Relaxed structures from a DFT study of interstitial O near the interface of amorphous Al2O3 on amorphous InGaZnO4

They can include metastable forms and reference structures, such as a clean host or a free molecule. Learned potentials proposed many of the starting structures, and made any amorphous part.

A periodic cell (Al104Ga40In40O317Zn40, charge -1, net moment 1 μB), relaxed in HSE06:
541
Lattice="11 11 0 -11 11 0 0 0 25.6374" pbc="T T T"
O 7.638 9.657 0.01
O 5.312 6.905 0.082
O -3.43 9.46 0.218
O 0.238 9.902 0.225
O 0.215 20.889 0.237
Ga -2.722 3.736 0.289
Ga -2.718 14.727 0.263
In 2.514 3.856 0.447
In 2.576 14.961 0.501
O -5.315 7.213 0.636
Zn -4.128 11.214 0.617
Zn -7.47 11.512 0.649
Zn 6.918 11.304 0.662
Zn 3.512 11.57 0.651
Ga -5.445 16.184 0.956
O -2.019 16.293 1.002
Ga -5.323 5.329 1.052
O -2.085 5.319 1.07
In -0.111 6.106 1.114
In 3.427 7.369 1.073
In -7.439 7.53 1.058
O 1.318 7.703 1.115
In -1.605 9.059 1.056
O -5.183 14.185 1.116
In -0.04 17.12 1.104
O 1.393 18.696 1.101
In -1.727 19.978 1.102
O 5.815 14.231 1.168
O 3.827 16.409 1.291
O 3.724 5.259 1.381
O -1.942 2.67 1.604
Zn -0.036 2.874 1.642
O 7.126 8.08 1.571
O -7.689 9.801 1.589
O 3.304 9.848 1.559
O -7.962 13.165 1.623
O -1.94 13.665 1.586
Zn -0.031 13.881 1.62
O 0.349 0.949 1.72
O 0.38 11.945 1.731
O 3.053 13.221 1.653
Zn -9.576 9.633 1.8
Zn 1.446 9.655 1.806
O 0.832 4.494 2.209
O 0.911 15.476 2.176
O -5.213 11.274 2.289
O 5.813 11.272 2.355
O -1.306 7.497 2.511
O -2.165 10.519 2.513
O 8.766 10.532 2.517
Ga -5.205 13.093 2.537
O -1.217 18.453 2.501
Ga 5.759 13.112 2.555
O -4.648 16.544 2.681
O -4.64 5.574 2.837
Zn -2.5 16.776 2.848
Zn -2.578 5.8 2.942
O 4.295 7.72 2.962
O -6.718 7.709 3.07
Ga -0.601 11.258 3.113
Ga 10.341 11.266 3.077
In 4.237 9.891 3.415
Ga -8.148 13.025 3.429
Ga 2.82 13.02 3.45
Zn -2.169 2.859 3.506
O 0.464 9.71 3.514
In -6.739 9.886 3.458
Zn -2.145 13.819 3.5
O 0.415 20.726 3.493
O 1.221 6.771 3.741
O 1.132 17.713 3.743
In 6.204 7.425 3.821
O -3.84 13.022 3.771
O 7.127 13.081 3.787
O -6.394 13.676 3.848
Ga 1.388 4.911 3.949
Ga -0.179 7.94 3.919
O 4.581 13.671 3.888
Zn 4.982 15.68 3.942
Ga -0.193 18.956 3.939
Zn -5.973 15.735 3.962
Ga 1.355 15.873 3.967
In -3.613 10.901 4.122
In 7.334 10.941 4.133
O -8.084 11.36 4.145
O 2.905 11.36 4.166
O -1.684 15.519 4.218
O 1.652 3.022 4.343
O -1.726 4.541 4.264
In -5.006 7.335 4.266
Zn 2.928 18.109 4.317
Zn 3.053 7.107 4.425
O -4.977 9.392 4.392
O 1.607 14.013 4.354
O -0.896 1.456 4.468
O 5.945 9.405 4.54
O -0.888 12.438 4.489
O 3.239 5.163 4.586
O 3.216 16.162 4.582
O -3.025 17.92 4.776
O -3.135 6.9 4.961
Zn -9.391 10.192 5.035
O -8.027 8.845 5.141
Zn 1.681 10.097 5.083
O 3.144 8.854 5.175
O -4.791 15.181 5.446
O -2.271 10.089 5.519
O 8.718 10.104 5.48
Ga -5.305 13.398 5.465
Ga 5.721 13.457 5.494
O 6.158 15.262 5.504
Zn 0.122 2.983 5.641
O -0.431 8.076 5.69
Zn 0.131 13.972 5.681
O -0.383 19.143 5.722
O 5.274 6.783 5.803
O 0.832 4.906 5.852
In -2.789 5.017 5.943
O -4.446 11.874 5.916
O 0.852 15.935 5.909
In -2.791 16.043 5.857
O 6.691 11.998 5.968
O -5.973 6.861 6.114
In 2.773 4.046 6.37
In 2.793 15.086 6.412
In -2.409 19.23 6.407
In -2.384 8.23 6.512
In -1.189 11.516 6.497
In 9.772 11.557 6.463
In 4.719 8.577 6.59
O -6.85 13.345 6.576
O 4.178 13.393 6.597
Zn 0.207 6.517 6.715
O 0.843 10.709 6.731
O -10.195 10.752 6.726
Zn 0.246 17.577 6.71
In -7.126 8.334 6.944
O -1.249 2.607 7.041
Zn -8.241 11.966 7.117
Zn 2.773 11.993 7.074
O -1.215 13.574 7.057
O 1.497 2.544 7.179
O 4.324 10.561 7.202
O 1.521 13.56 7.188
O -1.691 6.32 7.347
O -6.845 10.426 7.301
Zn -5.363 16.421 7.258
O -1.7 17.375 7.289
Zn -5.376 5.426 7.377
O 1.513 7.609 7.647
O 6.89 8.824 7.582
O 1.704 18.728 7.629
In -4.602 10.839 7.661
In 6.451 10.96 7.707
O -3.558 15.427 7.7
O -3.593 4.425 7.778
O -3.957 8.822 7.784
Ga 0.836 9.28 7.944
Ga 0.817 20.35 7.946
O 4.028 4.536 7.954
O 3.993 15.534 8.047
O -2.545 11.437 8.144
O 8.492 11.429 8.17
In -2.886 13.576 8.482
In 8.118 13.583 8.51
Ga -6.549 13.754 8.534
O -4.89 12.91 8.648
Ga 4.427 13.74 8.579
O 4.292 8.332 8.714
O -0.857 9.129 8.717
O 6.114 12.928 8.716
O -0.855 20.119 8.711
In 0.256 3.048 8.81
In 0.254 14.022 8.822
Zn -2.488 5.541 9.007
O -6.799 8.356 9.032
Ga 3.923 10.194 9.033
Zn -2.512 16.551 8.954
O -7.64 12.21 9.122
O 3.373 12.171 9.071
O 5.988 6.126 9.193
Ga -7.096 10.257 9.191
O -5.07 6.134 9.27
Zn 2.421 7.467 9.313
O 2.073 9.778 9.29
O -9.01 9.819 9.362
O 0.002 1.149 9.615
O -1.565 3.816 9.63
In -4.687 8.162 9.643
In 6.296 8.163 9.58
O 0.019 12.106 9.587
O -1.565 14.84 9.605
Zn 2.254 18.625 9.585
O 5.729 10.353 9.742
O -5.279 10.401 9.777
O 1.69 3.954 9.977
In -1.588 10.926 9.978
In 9.432 10.935 10.01
O 1.665 14.923 10.022
Zn 1.743 11.496 10.13
O -2.666 7.081 10.232
Ga -0.984 7.92 10.175
Zn -9.287 11.559 10.183
O -2.688 18.118 10.186
Ga -1.011 18.936 10.179
Ga 4.777 5.332 10.329
O -6.457 14.483 10.338
Ga 4.694 16.313 10.348
O 0.5 6.931 10.415
O 4.504 14.453 10.391
O 0.485 17.95 10.412
Zn -4.82 12.25 10.548
Zn 6.157 12.213 10.587
O -2.871 12.511 10.577
O 8.112 12.474 10.607
O 3.329 6.515 10.667
O 3.223 17.454 10.762
Ga 2.887 3.09 11.154
Ga 2.85 14.049 11.209
O -1.246 9.382 11.344
O -1.235 20.391 11.357
In 1.192 5.378 11.588
In 1.183 16.35 11.617
In -1.811 2.839 11.726
O 2.195 12.425 11.721
O -8.789 12.498 11.75
In -1.79 13.859 11.728
O -5.104 8.499 11.947
O -7.617 9.385 11.872
O 3.389 9.373 11.899
O -5.549 5.943 12.014
O 5.487 5.957 11.993
Zn -3.449 6.274 11.97
Ga -6.769 7.534 11.984
Ga 4.244 7.556 11.977
O 5.906 8.517 11.956
Zn -3.444 17.295 11.965
O -0.044 3.704 12.178
O -5.723 12.232 12.223
O 5.284 12.219 12.266
O -0.044 14.709 12.258
O -2.846 4.526 12.419
Zn -5.998 10.348 12.414
O -2.868 15.536 12.387
O 2.862 4.359 12.454
Zn 4.976 10.343 12.471
O 2.836 15.295 12.527
O -0.856 12.107 12.81
O -0.825 1.159 12.859
Ga 1.003 1.335 13.124
Ga -1.198 8.926 13.127
Ga 0.971 12.253 13.082
O -2.705 7.75 13.224
O -2.695 18.761 13.217
Ga -1.198 19.939 13.15
Zn 4.354 4.974 13.437
Ga -8.703 9.131 13.363
Ga 2.284 9.096 13.364
Zn 4.369 15.914 13.433
O 3.31 7.313 13.517
O 0.552 8.254 13.455
O 3.288 18.367 13.524
O 0.559 19.297 13.466
O 0.591 5.595 13.668
Ga -5.068 13.066 13.687
Ga 5.955 13.05 13.727
O 0.572 16.632 13.656
Ga -4.316 8.434 13.764
Ga 6.693 8.443 13.773
O -3.219 13.197 13.776
O 7.809 13.202 13.822
Al 0.007 3.992 13.926
O -9.431 10.793 13.945
O 1.541 10.738 13.955
O -5.131 14.87 14.001
O 5.893 14.856 14.017
Al -3.233 15.069 14.049
Al -3.223 4.068 14.081
O -4.764 10.181 14.071
O 6.262 10.195 14.091
Al 0.075 14.998 14.051
O 1.052 13.55 14.332
O 1.049 2.659 14.377
O -1.497 9.928 14.614
O 9.491 9.938 14.634
Al 0.658 6.957 14.683
Al 0.646 17.987 14.683
In -1.698 12.067 14.787
In 9.315 12.062 14.832
O -1.543 14.807 14.832
O -1.506 3.866 14.864
O -3.512 16.58 15.038
O -3.521 5.573 15.06
O -7.89 9.231 15.131
O 3.12 9.206 15.114
O -5.246 7.604 15.226
O 5.752 7.603 15.224
Al -7.344 7.503 15.338
O 4.157 5.699 15.394
Al 3.671 7.498 15.35
O -5.69 12.457 15.364
O 5.333 12.455 15.402
O 4.141 16.694 15.358
O -0.794 7.213 15.625
O -0.793 18.245 15.648
Al 1.97 10.414 15.709
Al -9.038 10.452 15.692
Al -4.827 10.932 15.666
Al 6.201 10.933 15.695
Al -5.161 5.667 15.841
O 2.001 6.76 15.751
Al -5.14 16.676 15.836
O 1.989 17.765 15.754
O 3.084 3.432 15.908
O 3.092 14.399 15.869
Al 1.412 2.561 16.147
Al -2.357 6.479 16.088
Al -1.148 8.953 16.063
Al 1.423 13.517 16.09
O 0.683 15.263 16.109
Al 2.466 16.042 16.103
Al -2.363 17.495 16.08
Al -1.173 19.98 16.111
Al 2.512 5.085 16.197
O -3.186 11.308 16.205
O 7.836 11.309 16.248
O -8.752 12.025 16.328
O 2.254 11.995 16.329
O -0.452 1.892 16.443
O 0.724 4.288 16.44
O -2.793 8.241 16.387
O 8.179 8.246 16.368
O 0.482 9.622 16.409
O -0.455 12.867 16.439
Al -6.392 13.757 16.432
O 0.472 20.679 16.386
Al 4.595 13.737 16.467
Al -1.15 3.582 16.705
Al -1.157 14.566 16.653
O -5.468 9.746 16.793
O 5.537 9.753 16.791
O -5.221 15.08 16.775
O 5.751 15.084 16.8
Al -4.48 8.212 16.929
Al 6.499 8.217 16.943
O -2.077 5.131 17.223
O -2.901 13.778 17.22
O 8.085 13.793 17.239
O -2.061 16.123 17.186
O -7.043 7.66 17.297
O 4.01 7.674 17.346
O -4.34 6.385 17.365
O -4.323 17.379 17.366
Al -3.709 4.295 17.64
Al -3.686 15.286 17.617
O 2.725 10.141 17.67
O -8.275 10.165 17.69
Al -6.812 9.307 17.841
Al -3.093 12.13 17.765
Al 7.891 12.148 17.805
Al 4.218 9.338 17.883
O -6.689 12.916 17.935
O 2.523 16.21 17.871
O 2.619 5.266 17.964
O 4.276 12.902 17.974
O 1.54 2.546 18.135
Al 1.014 9.54 18.125
O 1.536 13.571 18.072
Al 0.977 20.582 18.094
Al 2.621 12.032 18.181
Al -8.363 12.053 18.166
Al 2.724 17.876 18.334
O -0.718 3.481 18.547
Al 1.126 4.337 18.515
Al 2.862 6.91 18.492
O -0.681 14.498 18.495
O -0.834 20.08 18.533
O 1.436 7.918 18.64
O -0.772 9.061 18.606
O -4.503 11.514 18.645
Al -0.109 12.779 18.644
Al 1.145 15.297 18.63
O 1.361 18.944 18.56
Al -0.114 1.786 18.709
O -4.27 8.482 18.71
O 6.747 8.497 18.715
O 6.482 11.545 18.672
O -1.664 11.784 18.732
O 0.878 11.197 18.824
O 9.327 11.793 18.762
O 0.086 5.745 18.871
O -10.137 11.187 18.86
O 0.109 16.735 18.885
Al -3.801 17.802 19.14
Al -1.549 5.036 19.241
Al -3.798 6.772 19.15
Al -1.55 16.027 19.211
O -3.544 4.73 19.345
Al -0.289 7.414 19.311
O -3.499 15.672 19.323
O -2.064 17.814 19.311
Al -0.318 18.421 19.263
O -2.067 6.824 19.369
Al -5.872 12.478 19.469
Al 5.09 12.465 19.521
O -6.457 9.332 19.624
O 4.564 9.474 19.605
Al -1.505 10.288 19.656
Al 9.448 10.273 19.653
Al -4.618 9.945 19.786
Al 6.338 9.934 19.825
O -7.641 11.863 19.884
O 3.442 17.743 19.948
O 3.298 11.852 19.953
O 3.544 6.748 20.128
O 1.814 4.259 20.332
O -5.068 6.379 20.338
O 1.864 15.245 20.342
O 6.028 6.321 20.368
O 0.441 12.913 20.444
O -4.992 13.762 20.444
O 0.413 1.875 20.496
O 7.971 10.146 20.52
O -3.002 10.151 20.491
O 5.94 13.815 20.464
Al -6.164 7.754 20.732
Al -10.066 11.161 20.739
Al 0.995 11.202 20.71
O -8.952 9.739 20.846
O 2.01 9.717 20.823
Al -4.794 15.567 20.771
Al 6.13 15.621 20.786
Al -7.26 10.441 20.937
O -5.424 11.321 20.878
O 5.6 11.369 20.932
O -1.242 15.711 20.947
O -1.232 4.693 20.967
O 0.116 7.436 21.037
Al 3.727 10.345 20.989
O 0.091 18.467 20.989
Al 2.926 5.417 21.081
O -0.563 10.403 21.087
Al 2.926 16.478 21.055
O -0.588 21.324 21.084
Al 4.969 7.485 21.239
O -4.799 8.766 21.441
Al 1.273 3.004 21.452
O 6.207 8.777 21.514
Al 1.287 14.002 21.47
O 4.357 4.484 21.614
O 4.354 15.595 21.65
Al 0.072 5.753 21.836
Al 1.675 8.162 21.795
Al -4.387 12.626 21.794
Al 6.563 12.682 21.819
Al 0.029 16.789 21.813
Al 1.64 19.159 21.77
O -7.392 8.248 21.994
O 3.596 8.431 22.098
Al -3.407 9.599 22.116
O 1.85 6.273 22.194
Al 7.587 9.638 22.166
O -2.747 13.337 22.232
O 8.232 13.35 22.238
O 1.803 17.283 22.153
O -3.833 4.864 22.299
O -3.825 15.841 22.318
Al -2.157 4.189 22.394
Al -2.14 15.212 22.401
O -10.038 11.403 22.547
O 1.018 11.46 22.523
O -8.354 13.401 22.479
O 2.67 13.475 22.512
O 0.459 3.976 22.646
O 0.419 14.98 22.628
O -7.159 10.915 22.741
O 3.889 10.96 22.793
Al -0.388 10.244 22.856
Al -6.885 14.279 22.867
Al 4.123 14.382 22.916
Al -0.427 21.2 22.878
O 5.117 6.666 22.981
O -1.945 9.064 22.969
O 9.041 9.052 22.999
O -3.996 11.089 22.989
O -1.215 5.92 23.105
O 7.013 11.132 23.059
O -5.426 13.308 23.095
O 5.6 13.436 23.137
O -1.257 16.945 23.086
O 0.744 8.857 23.276
Al -8.573 11.806 23.297
Al 2.475 11.863 23.301
O 0.74 19.826 23.272
O -5.982 6.473 23.611
Al -6.867 7.939 23.626
Al -4.444 5.766 23.7
Al -1.732 7.454 23.737
Al 4.166 7.983 23.728
Al -5.656 10.854 23.687
Al -4.484 16.831 23.67
Al 5.362 10.828 23.782
Al -2.304 12.709 23.838
Al 8.636 12.674 23.841
Al -1.78 18.448 23.798
O -1.708 3.525 24.189
O -3.431 7.164 24.171
O -5.637 9.149 24.221
O -1.01 11.525 24.158
O 9.964 11.528 24.168
O -1.695 14.527 24.182
Al 0.066 3.908 24.32
Al 0.094 14.905 24.319
O -3.469 18.171 24.283
O 5.363 9.151 24.394
O -6.957 14.487 24.63
O 4.032 14.493 24.682
O 2.773 7.968 24.764
O 2.818 19.084 24.755
Al 1 8.384 24.999
O -8.893 11.515 24.96
O 2.114 11.538 24.953
Al -5.29 13.638 24.962
Al 5.688 13.678 25.014
O -4.396 15.566 24.992
Al 1.011 19.401 25.011
O -4.344 4.619 25.092
O -3.509 12.947 25.141
O 0.966 5.106 25.219
O -0.766 7.655 25.215
Al -4.455 8.224 25.167
O -5.826 11.805 25.192
O 5.179 11.853 25.24
O 7.48 12.991 25.176
O 1.006 16.108 25.195
O -0.762 18.646 25.236
O 0.57 2.559 25.342
O 0.543 13.555 25.34
Al 6.55 8.193 25.446
Al 0.389 0.712 25.49
Al 0.412 11.733 25.489
